Relaxed structures from a DFT study of Co on Pt's site at the 1/2⟨110⟩ 60° dislocation in Pt (Fm-3m)

They can include metastable forms and reference structures, such as a clean host or a free molecule. Learned potentials proposed many of the starting structures, and made any amorphous part.

The defect in the dipole's cell (CoPt629, net moment 3.6 μB), relaxed in PBEsol with the first 423 atoms held:
630
Lattice="42.2779 0 -0.6929 1.1936 27.1104 0.6847 0 0 8.3149" pbc="T T T"
Pt 19.886 1.14 -0.294
Pt 26.504 3.087 -0.287
Pt 40.86 10.074 -0.264
Pt 42.398 12.442 -0.335
Pt 14.929 1.365 -0.198
Pt 28.166 5.28 -0.194
Pt 23.306 5.441 -0.23
Pt 25.012 7.633 -0.173
Pt 39.349 7.726 -0.17
Pt 31.406 2.979 -0.138
Pt 41.211 3.319 -0.053
Pt 33.006 5.25 -0.098
Pt 37.839 5.403 -0.083
Pt 29.799 7.508 -0.136
Pt 34.577 7.553 -0.115
Pt 39.685 1.034 0.012
Pt 36.293 3.096 -0.031
Pt 6.497 8.136 0.16
Pt 19.104 19.406 0.208
Pt 3.283 10.302 0.276
Pt 1.832 7.935 0.397
Pt 19.376 26.111 0.375
Pt 3.902 3.552 0.641
Pt 0.425 5.613 0.55
Pt 2.385 1.282 0.67
Pt 5.384 5.79 0.67
Pt 7.409 1.505 0.841
Pt 42.799 23.824 0.782
Pt 39.347 25.862 0.753
Pt 22.359 1.022 1.047
Pt 17.409 1.259 1.143
Pt 24.053 3.176 1.091
Pt 40.049 12.33 1.115
Pt 41.607 14.702 1.062
Pt 12.444 1.446 1.191
Pt 28.954 3.017 1.151
Pt 19.124 3.394 1.151
Pt 9.064 3.68 1.159
Pt 30.59 5.237 1.244
Pt 25.738 5.352 1.16
Pt 20.866 5.542 1.173
Pt 15.929 5.752 1.247
Pt 27.405 7.556 1.227
Pt 22.625 7.728 1.214
Pt 41.734 7.829 1.162
Pt 38.498 9.97 1.181
Pt 33.849 3.011 1.324
Pt 14.135 3.605 1.255
Pt 35.419 5.313 1.308
Pt 40.266 5.507 1.277
Pt 10.762 5.854 1.346
Pt 32.19 7.507 1.269
Pt 36.963 7.631 1.253
Pt 17.899 7.949 1.26
Pt 13.284 8.148 1.343
Pt 19.616 10.17 1.302
Pt 37.2 0.908 1.405
Pt 42.171 1.156 1.377
Pt 38.747 3.204 1.353
Pt 8.763 8.133 1.436
Pt 14.958 10.408 1.369
Pt 21.236 12.392 1.36
Pt 16.558 12.638 1.411
Pt 2.049 26.11 1.411
Pt 7.009 26.345 1.436
Pt 10.299 10.499 1.458
Pt 11.866 12.784 1.473
Pt 18.149 14.861 1.467
Pt 13.451 15.044 1.499
Pt 8.742 15.061 1.545
Pt 15.062 17.283 1.539
Pt 10.327 17.362 1.539
Pt 7.154 19.589 1.536
Pt 3.893 21.74 1.505
Pt 8.726 21.892 1.52
Pt 5.439 24.047 1.453
Pt 5.625 10.413 1.583
Pt 7.17 12.741 1.56
Pt 4.032 14.919 1.631
Pt 5.595 17.263 1.58
Pt 2.381 19.417 1.591
Pt 16.719 19.502 1.596
Pt 11.931 19.631 1.558
Pt 13.566 21.857 1.617
Pt 10.327 24.161 1.561
Pt 4.186 8.041 1.68
Pt 0.937 10.184 1.742
Pt 2.468 12.557 1.679
Pt 0.869 17.07 1.684
Pt 18.426 21.693 1.653
Pt 20.14 23.853 1.695
Pt 15.229 24.049 1.711
Pt 21.849 25.993 1.715
Pt 11.971 26.372 1.709
Pt 16.908 26.219 1.792
Pt 2.878 5.714 1.933
Pt 1.406 3.435 2.005
Pt 4.893 1.414 2.082
Pt 41.839 25.987 2.124
Pt 6.46 3.672 2.175
Pt 42.273 19.314 2.337
Pt 42.398 12.442 2.437
Pt 19.886 1.14 2.478
Pt 9.943 1.492 2.474
Pt 26.504 3.087 2.484
Pt 21.594 3.28 2.498
Pt 23.306 5.441 2.541
Pt 40.859 10.074 2.507
Pt 14.929 1.365 2.573
Pt 31.406 2.979 2.634
Pt 16.637 3.508 2.587
Pt 28.166 5.28 2.577
Pt 18.411 5.65 2.59
Pt 8.079 5.824 2.644
Pt 29.799 7.508 2.636
Pt 25.012 7.633 2.599
Pt 39.349 7.726 2.602
Pt 20.252 7.835 2.617
Pt 36.293 3.096 2.741
Pt 41.211 3.319 2.719
Pt 11.615 3.668 2.662
Pt 33.006 5.25 2.674
Pt 37.839 5.403 2.688
Pt 13.394 5.828 2.683
Pt 34.577 7.553 2.657
Pt 15.576 8.061 2.684
Pt 21.955 10.049 2.667
Pt 17.285 10.295 2.717
Pt 39.685 1.034 2.783
Pt 11.017 8.177 2.773
Pt 12.629 10.482 2.798
Pt 18.898 12.518 2.77
Pt 14.214 12.732 2.826
Pt 2.986 23.939 2.84
Pt 4.534 26.236 2.789
Pt 6.497 8.136 2.932
Pt 7.97 10.47 2.898
Pt 9.519 12.784 2.899
Pt 15.803 14.967 2.87
Pt 11.096 15.078 2.904
Pt 17.423 17.193 2.923
Pt 7.96 17.331 2.938
Pt 12.695 17.344 2.923
Pt 4.767 19.512 2.939
Pt 9.541 19.634 2.925
Pt 1.466 21.637 2.916
Pt 6.312 21.83 2.886
Pt 11.142 21.902 2.95
Pt 7.883 24.131 2.87
Pt 9.486 26.403 2.935
Pt 3.283 10.302 3.048
Pt 4.817 12.664 3.001
Pt 6.387 15.004 2.968
Pt 3.231 17.173 3.01
Pt 19.104 19.406 2.98
Pt 14.325 19.58 2.967
Pt 15.994 21.783 3.035
Pt 12.779 24.121 3.044
Pt 1.679 14.814 3.077
Pt 17.681 23.958 3.103
Pt 19.376 26.111 3.147
Pt 1.832 7.935 3.169
Pt 14.443 26.308 3.173
Pt 0.425 5.613 3.322
Pt 2.385 1.282 3.441
Pt 3.902 3.552 3.412
Pt 5.385 5.79 3.442
Pt 39.347 25.862 3.524
Pt 7.409 1.505 3.613
Pt 42.799 23.824 3.553
Pt 22.359 1.022 3.818
Pt 41.607 14.702 3.833
Pt 17.409 1.259 3.915
Pt 28.954 3.017 3.923
Pt 24.053 3.176 3.863
Pt 19.124 3.394 3.923
Pt 9.064 3.68 3.931
Pt 25.738 5.352 3.931
Pt 20.866 5.543 3.944
Pt 41.734 7.829 3.933
Pt 40.049 12.33 3.886
Pt 12.444 1.446 3.963
Pt 14.135 3.605 4.027
Pt 30.59 5.237 4.016
Pt 40.266 5.507 4.048
Pt 15.929 5.752 4.018
Pt 32.19 7.507 4.04
Pt 27.405 7.556 3.998
Pt 36.963 7.631 4.025
Pt 22.625 7.728 3.986
Pt 17.9 7.949 4.032
Pt 38.498 9.97 3.953
Pt 42.171 1.156 4.149
Pt 33.849 3.011 4.096
Pt 38.747 3.204 4.125
Pt 35.419 5.313 4.079
Pt 10.763 5.854 4.118
Pt 13.284 8.148 4.114
Pt 19.616 10.17 4.074
Pt 14.958 10.408 4.14
Pt 21.236 12.392 4.132
Pt 37.2 0.908 4.177
Pt 8.763 8.133 4.208
Pt 10.299 10.499 4.23
Pt 16.558 12.638 4.183
Pt 11.866 12.784 4.245
Pt 18.149 14.861 4.239
Pt 5.439 24.047 4.225
Pt 2.049 26.11 4.182
Pt 7.009 26.345 4.208
Pt 7.17 12.741 4.331
Pt 13.451 15.044 4.271
Pt 8.742 15.061 4.316
Pt 15.062 17.283 4.311
Pt 10.327 17.362 4.311
Pt 7.153 19.589 4.308
Pt 11.931 19.631 4.33
Pt 3.893 21.74 4.277
Pt 8.726 21.892 4.292
Pt 10.327 24.161 4.332
Pt 5.625 10.413 4.355
Pt 2.468 12.557 4.45
Pt 4.032 14.919 4.403
Pt 5.595 17.263 4.352
Pt 2.381 19.417 4.362
Pt 16.719 19.502 4.367
Pt 18.426 21.693 4.425
Pt 13.566 21.857 4.389
Pt 4.186 8.041 4.452
Pt 0.937 10.184 4.514
Pt 0.869 17.07 4.456
Pt 20.14 23.853 4.467
Pt 15.229 24.049 4.482
Pt 21.849 25.992 4.487
Pt 11.971 26.372 4.48
Pt 16.908 26.219 4.564
Pt 2.878 5.714 4.705
Pt 1.406 3.435 4.777
Pt 4.894 1.414 4.854
Pt 6.46 3.672 4.947
Pt 41.839 25.987 4.895
Pt 42.273 19.314 5.109
Pt 19.886 1.14 5.25
Pt 9.943 1.492 5.246
Pt 42.398 12.442 5.208
Pt 14.929 1.365 5.345
Pt 26.504 3.087 5.256
Pt 21.594 3.28 5.27
Pt 28.166 5.28 5.349
Pt 23.306 5.441 5.313
Pt 40.859 10.074 5.279
Pt 31.406 2.979 5.406
Pt 16.638 3.508 5.359
Pt 11.615 3.668 5.433
Pt 33.006 5.25 5.445
Pt 18.412 5.65 5.362
Pt 8.079 5.824 5.416
Pt 29.799 7.508 5.408
Pt 25.012 7.633 5.37
Pt 34.577 7.553 5.428
Pt 39.349 7.726 5.373
Pt 20.252 7.835 5.389
Pt 21.955 10.049 5.439
Pt 36.293 3.096 5.513
Pt 41.211 3.319 5.491
Pt 37.839 5.403 5.46
Pt 13.394 5.828 5.455
Pt 15.576 8.061 5.456
Pt 11.017 8.177 5.545
Pt 17.285 10.295 5.489
Pt 18.898 12.518 5.542
Pt 39.685 1.034 5.555
Pt 12.629 10.482 5.569
Pt 14.214 12.732 5.597
Pt 15.803 14.967 5.641
Pt 2.986 23.939 5.612
Pt 7.883 24.131 5.642
Pt 4.534 26.236 5.56
Pt 6.497 8.136 5.703
Pt 7.97 10.47 5.67
Pt 9.519 12.784 5.67
Pt 6.387 15.004 5.739
Pt 11.096 15.078 5.675
Pt 17.423 17.193 5.695
Pt 7.96 17.331 5.71
Pt 12.695 17.344 5.695
Pt 4.767 19.512 5.711
Pt 9.541 19.634 5.697
Pt 14.325 19.58 5.739
Pt 1.465 21.637 5.688
Pt 6.312 21.83 5.658
Pt 11.142 21.902 5.722
Pt 9.486 26.403 5.706
Pt 3.283 10.302 5.819
Pt 4.817 12.664 5.772
Pt 1.679 14.814 5.848
Pt 3.231 17.173 5.782
Pt 19.104 19.406 5.751
Pt 15.994 21.783 5.807
Pt 12.779 24.121 5.815
Pt 1.832 7.935 5.94
Pt 17.68 23.958 5.875
Pt 19.376 26.111 5.919
Pt 14.443 26.308 5.944
Pt 0.425 5.613 6.093
Pt 2.385 1.282 6.213
Pt 3.902 3.552 6.184
Pt 5.385 5.79 6.213
Pt 42.799 23.824 6.325
Pt 39.347 25.862 6.296
Pt 7.409 1.505 6.384
Pt 22.359 1.022 6.59
Pt 24.053 3.176 6.634
Pt 41.607 14.702 6.605
Pt 17.409 1.259 6.687
Pt 12.444 1.446 6.735
Pt 28.954 3.017 6.695
Pt 19.124 3.394 6.695
Pt 9.064 3.68 6.702
Pt 25.738 5.352 6.703
Pt 20.866 5.543 6.716
Pt 41.734 7.829 6.705
Pt 38.498 9.97 6.725
Pt 40.049 12.33 6.658
Pt 14.135 3.605 6.798
Pt 30.59 5.237 6.788
Pt 40.266 5.507 6.82
Pt 15.929 5.752 6.79
Pt 32.19 7.507 6.812
Pt 27.405 7.556 6.77
Pt 36.963 7.631 6.797
Pt 22.625 7.728 6.758
Pt 17.9 7.949 6.803
Pt 19.616 10.17 6.846
Pt 37.2 0.908 6.948
Pt 42.171 1.156 6.921
Pt 33.849 3.011 6.867
Pt 38.747 3.204 6.897
Pt 35.419 5.313 6.851
Pt 10.762 5.854 6.889
Pt 13.284 8.148 6.886
Pt 14.958 10.408 6.912
Pt 21.236 12.392 6.904
Pt 8.763 8.133 6.98
Pt 10.299 10.499 7.002
Pt 16.558 12.638 6.954
Pt 11.866 12.784 7.017
Pt 18.149 14.861 7.011
Pt 13.451 15.044 7.042
Pt 3.893 21.74 7.048
Pt 5.439 24.047 6.996
Pt 2.049 26.11 6.954
Pt 7.009 26.345 6.979
Pt 5.625 10.413 7.126
Pt 7.17 12.741 7.103
Pt 8.742 15.061 7.088
Pt 5.595 17.263 7.123
Pt 15.062 17.283 7.083
Pt 10.327 17.362 7.083
Pt 2.381 19.417 7.134
Pt 16.719 19.502 7.139
Pt 7.153 19.589 7.08
Pt 11.931 19.631 7.101
Pt 8.726 21.892 7.063
Pt 10.327 24.161 7.104
Pt 4.186 8.041 7.224
Pt 2.468 12.557 7.222
Pt 4.032 14.919 7.174
Pt 0.869 17.07 7.227
Pt 18.426 21.693 7.196
Pt 13.566 21.857 7.16
Pt 20.14 23.853 7.239
Pt 0.937 10.184 7.286
Pt 15.229 24.049 7.254
Pt 21.849 25.992 7.259
Pt 16.908 26.219 7.336
Pt 11.971 26.372 7.252
Pt 1.406 3.435 7.549
Pt 2.878 5.714 7.477
Pt 4.893 1.414 7.625
Pt 6.46 3.672 7.718
Pt 41.839 25.987 7.667
Pt 42.273 19.314 7.88
Pt 9.943 1.492 8.018
Pt 21.594 3.28 8.042
Pt 16.637 3.508 8.131
Pt 18.411 5.65 8.134
Pt 11.615 3.668 8.205
Pt 8.079 5.824 8.187
Pt 13.393 5.828 8.227
Pt 20.252 7.835 8.16
Pt 15.576 8.061 8.227
Pt 21.955 10.049 8.211
Pt 11.017 8.177 8.317
Pt 17.285 10.295 8.261
Pt 12.629 10.482 8.341
Pt 18.898 12.518 8.314
Pt 4.533 26.236 8.332
Pt 7.97 10.47 8.442
Pt 14.214 12.732 8.369
Pt 9.519 12.784 8.442
Pt 15.803 14.967 8.413
Pt 11.096 15.078 8.447
Pt 6.312 21.83 8.429
Pt 2.986 23.939 8.384
Pt 7.883 24.131 8.414
Pt 4.817 12.664 8.544
Pt 6.387 15.004 8.511
Pt 17.423 17.193 8.467
Pt 7.96 17.331 8.482
Pt 12.695 17.344 8.467
Pt 4.767 19.512 8.483
Pt 9.541 19.634 8.468
Pt 14.325 19.58 8.511
Pt 1.465 21.637 8.46
Pt 11.142 21.902 8.493
Pt 9.485 26.403 8.478
Pt 1.679 14.814 8.62
Pt 3.231 17.173 8.554
Pt 15.994 21.783 8.578
Pt 17.68 23.958 8.647
Pt 12.779 24.121 8.587
Pt 14.443 26.308 8.716
Pt 24.829 0.914 -0.368
Pt 29.762 0.762 -0.282
Pt 39.259 14.59 -0.26
Pt 36.133 9.882 -0.16
Pt 37.696 12.228 -0.211
Pt 31.402 9.783 -0.118
Pt 26.668 9.854 -0.117
Pt 28.28 12.102 -0.077
Pt 32.986 12.088 -0.124
Pt 29.865 14.378 -0.052
Pt 34.556 14.408 -0.138
Pt 31.426 16.683 -0.052
Pt 34.722 0.797 -0.013
Pt 23.579 12.273 -0.045
Pt 25.173 14.5 0.011
Pt 28.481 18.995 0.049
Pt 31.008 21.218 0.046
Pt 20.492 14.741 0.061
Pt 26.777 16.736 0.052
Pt 22.115 16.964 0.119
Pt 23.836 19.185 0.16
Pt 25.813 21.382 0.171
Pt 20.868 21.591 0.249
Pt 27.608 23.526 0.165
Pt 29.298 25.679 0.239
Pt 32.666 23.448 0.266
Pt 22.613 23.739 0.269
Pt 24.328 25.875 0.277
Pt 34.32 25.635 0.583
Pt 36.346 21.349 0.762
Pt 37.829 23.591 0.783
Pt 41.305 21.53 0.871
Pt 27.294 0.823 1.028
Pt 39.891 19.209 1.016
Pt 38.44 16.847 1.14
Pt 35.34 12.142 1.225
Pt 36.908 14.485 1.191
Pt 35.2 19.009 1.242
Pt 32.244 0.735 1.26
Pt 29.035 9.797 1.27
Pt 33.768 9.811 1.254
Pt 24.306 9.942 1.271
Pt 30.632 12.067 1.288
Pt 25.927 12.169 1.324
Pt 32.208 14.36 1.295
Pt 33.747 16.681 1.289
Pt 27.515 14.407 1.368
Pt 22.831 14.616 1.423
Pt 29.096 16.657 1.396
Pt 30.7 18.938 1.387
Pt 24.445 16.841 1.476
Pt 19.774 17.084 1.526
Pt 26.161 19.074 1.506
Pt 28.342 21.295 1.502
Pt 30.121 23.442 1.534
Pt 21.48 19.298 1.577
Pt 33.654 21.309 1.565
Pt 23.322 21.483 1.602
Pt 25.099 23.625 1.603
Pt 26.81 25.766 1.622
Pt 31.785 25.636 1.723
Pt 35.267 23.467 2.024
Pt 36.835 25.728 2.112
Pt 40.325 23.708 2.188
Pt 38.85 21.429 2.26
Pt 24.828 0.914 2.404
Pt 40.789 16.961 2.446
Pt 29.761 0.761 2.49
Pt 39.259 14.59 2.512
Pt 37.527 19.106 2.493
Pt 36.133 9.881 2.612
Pt 32.987 12.076 2.649
Pt 37.696 12.227 2.561
Pt 34.554 14.406 2.633
Pt 36.093 16.737 2.605
Pt 31.402 9.778 2.654
Pt 26.668 9.854 2.655
Pt 28.279 12.095 2.695
Pt 23.579 12.273 2.727
Pt 29.863 14.355 2.722
Pt 31.424 16.639 2.736
Pt 34.72 0.796 2.758
Pt 25.171 14.499 2.783
Pt 20.491 14.741 2.833
Pt 26.769 16.731 2.827
Pt 28.455 18.98 2.844
Pt 32.937 19.004 2.757
Pt 30.965 21.245 2.842
Pt 22.115 16.963 2.892
Pt 23.835 19.185 2.935
Pt 25.8 21.38 2.943
Pt 27.602 23.52 2.937
Pt 20.865 21.591 3.021
Pt 32.654 23.442 3.039
Pt 22.611 23.738 3.041
Pt 29.294 25.677 3.012
Pt 24.328 25.874 3.049
Pt 34.313 25.631 3.354
Pt 36.345 21.348 3.533
Pt 41.305 21.53 3.642
Pt 37.827 23.591 3.554
Pt 27.294 0.823 3.799
Pt 39.889 19.21 3.785
Pt 38.439 16.846 3.91
Pt 32.243 0.735 4.031
Pt 29.035 9.796 4.043
Pt 33.769 9.811 4.027
Pt 24.306 9.942 4.042
Pt 35.34 12.142 3.997
Pt 36.908 14.484 3.961
Pt 35.21 19.006 4.025
Pt 30.632 12.065 4.063
Pt 25.927 12.17 4.097
Pt 27.516 14.409 4.141
Pt 32.208 14.36 4.068
Pt 33.748 16.682 4.071
Pt 22.831 14.617 4.195
Pt 29.097 16.659 4.171
Pt 30.698 18.94 4.213
Pt 24.448 16.843 4.251
Pt 19.774 17.084 4.298
Pt 26.171 19.078 4.283
Pt 21.481 19.299 4.348
Pt 28.335 21.294 4.277
Pt 33.66 21.306 4.333
Pt 30.118 23.435 4.315
Pt 23.322 21.484 4.375
Pt 25.099 23.625 4.375
Pt 26.81 25.766 4.393
Pt 31.783 25.634 4.494
Pt 35.267 23.469 4.796
Pt 36.835 25.728 4.883
Pt 38.854 21.429 5.031
Pt 40.326 23.709 4.959
Pt 24.829 0.914 5.175
Pt 40.789 16.961 5.217
Pt 29.762 0.762 5.261
Pt 37.696 12.227 5.332
Pt 39.259 14.59 5.283
Pt 37.532 19.106 5.268
Pt 31.402 9.782 5.427
Pt 26.668 9.854 5.426
Pt 36.133 9.882 5.384
Pt 32.985 12.087 5.422
Pt 34.556 14.408 5.404
Pt 36.099 16.738 5.376
Pt 34.722 0.797 5.529
Pt 28.28 12.102 5.468
Pt 23.579 12.274 5.498
Pt 29.865 14.374 5.496
Pt 31.425 16.676 5.524
Pt 25.173 14.502 5.556
Pt 20.492 14.741 5.604
Pt 26.781 16.74 5.601
Pt 28.497 19.004 5.65
Pt 32.901 19.025 5.566
Pt 31.001 21.208 5.638
Pt 22.116 16.965 5.663
Pt 23.838 19.187 5.706
Pt 25.813 21.384 5.718
Pt 27.607 23.526 5.709
Pt 20.868 21.591 5.793
Pt 32.662 23.444 5.809
Pt 22.613 23.739 5.813
Pt 29.297 25.678 5.783
Pt 24.328 25.875 5.821
Pt 34.318 25.635 6.125
Pt 36.355 21.35 6.304
Pt 37.832 23.593 6.325
Pt 41.306 21.53 6.414
Pt 27.295 0.824 6.571
Pt 39.892 19.21 6.559
Pt 36.908 14.485 6.734
Pt 38.441 16.847 6.683
Pt 32.245 0.736 6.803
Pt 29.035 9.799 6.814
Pt 33.768 9.814 6.798
Pt 24.306 9.941 6.814
Pt 30.633 12.075 6.834
Pt 35.341 12.143 6.768
Pt 32.208 14.378 6.84
Pt 33.761 16.683 6.836
Pt 35.205 19.012 6.791
Pt 25.926 12.168 6.868
Pt 27.518 14.414 6.912
Pt 29.118 16.702 6.942
Pt 22.831 14.616 6.967
Pt 24.448 16.843 7.02
Co 30.691 18.918 6.96
Pt 26.171 19.079 7.05
Pt 19.774 17.084 7.069
Pt 21.48 19.299 7.12
Pt 28.375 21.315 7.05
Pt 33.678 21.32 7.108
Pt 23.327 21.485 7.146
Pt 30.139 23.442 7.082
Pt 25.103 23.626 7.147
Pt 26.812 25.768 7.165
Pt 31.789 25.638 7.266
Pt 35.278 23.474 7.567
Pt 40.326 23.708 7.732
Pt 36.839 25.731 7.655
Pt 38.854 21.429 7.804
Pt 40.79 16.961 7.989
Pt 37.529 19.107 8.038
Pt 36.1 16.739 8.151
Pt 32.895 19.02 8.261
